Calculated properties

Compound & Space group & Case & Method & Result \\
\hline
α-quartz silica & P3$_{2}$21, No. 154 & nearest-neighbor Zr$_\text{Si}$–V$_\text{O}$ pair, charge -1, spin 1/2, about C1 symmetry, nucleus: O with 2 Si at 1.60 to 1.68 Å, 3.91 Å from the atom with the most spin & PBEsol on HSE06 geometries & isotropic part of the ¹⁷O hyperfine tensor -8.81 MHz; b(¹⁷O) in A∥ = a + 2b -2.10 MHz; ¹⁷O nuclear quadrupole coupling e²Qq/h -4.64 MHz; spin density integrated over the atom's Voronoi cell 0.020 electrons \\
InGaZnO$_{4}$ (IGZO) & P2/m, No. 10 & point defect Ir$_\text{Ga}$, Ga and Zn ordered in rows, charge +1, spin 1/2, about Cs symmetry, nucleus: O with 1 Ir at 2.01 Å and 3 In at 2.21 to 2.29 Å, 2.01 Å from the atom with the most spin & HSE06 & isotropic part of the ¹⁷O hyperfine tensor -1.11 MHz; b(¹⁷O) in A∥ = a + 2b -1.48 MHz; ¹⁷O nuclear quadrupole coupling e²Qq/h -4.44 MHz; quadrupolar asymmetry parameter η$_{Q}$ 0.06; spin density integrated over the atom's Voronoi cell 0.008 electrons; local p-channel spin population (PAW-sphere projection) 0.003 electrons \\